Simulation summary

Sc3TiC2 in P-3m1 by r²SCAN -> shear elastic modulus 55 GPa, modulus of elasticity in tension 138 GPa